First-principles data

a-InGaZnO (In:Ga:Zn = 1:1:2), Zn atom (bonded to 5 O; 2.45 Å from the defect) at interstitial H (charge -1; as a hydroxyl; nearest metals Zn at 2.3 Å, Zn at 2.5 Å, Zn at 2.6 Å, In at 2.9 Å and Zn at 2.9 Å) by LAK on r2SCAN geometries (remark: such values missed their lab check; a learned potential made the glass; it may ionize in a larger cell; metals trap two of the electrons, and in HSE06 such forms are almost never as stable as charge +1; includes a lasting rearrangement of the glass) → quadrupole coupling C_Q of ⁶⁷Zn -12.0 MHz
amorphous In-Zn oxide (In:Zn = 1:5), Zn atom (bonded to 4 O; 3.92 Å from the defect) at an O vacancy holding two H (charge +2; as one H on metal and a hydroxyl; the missing O was bonded to 3 In; nearest metals In at 2.1 Å, In at 2.2 Å, In at 2.9 Å, Zn at 3.5 Å and In at 3.6 Å) by LAK on r2SCAN geometries (remark: such values missed their lab check; a learned potential made the glass) → quadrupole coupling C_Q of ⁶⁷Zn 25.4 MHz